We ran DFT (r2SCAN) on Pt2CuGe in Cmcm and found that its ρλ product along the least favorable axis is 14.1 ×10⁻¹⁶ Ω m².
We ran DFT (r2SCAN) on ScMg5Pt6 in Cmmm and found that its ρλ product along the least favorable axis is 21.3 ×10⁻¹⁶ Ω m².
We ran r2SCAN+rVV10 on Ca10Bi3Sb3 in P-62m and found that its ρλ product along the least favorable axis is 566 ×10⁻¹⁶ Ω m² and its transport spin polarisation is 4 %.
We ran DFT (r2SCAN) on Sc4IrCu2Al in R-3m and found that its ρλ product along the least favorable axis is 20.9 ×10⁻¹⁶ Ω m².